Calculated properties

[PBEsol ΔSCF on r2SCAN+rVV10 geometries] pristine Mo(110), surface Mo atom (bonded to 10 Mo, and to C and Al of the adsorbate; 0.1 Å above the adsorbate-free surface's top heavy atom) beside intact adsorbed AlHMe2, 0.89 nm⁻² coverage (remark: its lab check passed, but had no case like this; partly dissociated, with a bond stretched by over 18%; at best metastable, as a reacted form is lower): binding energy of the Mo 3d5/2 photoemission line (zero at the Fermi level, calibrated using one measured line) = 227.64 eV, Mo 3d5/2 chemical shift referenced to the substrate's own Mo 3d5/2 line = -0.25 eV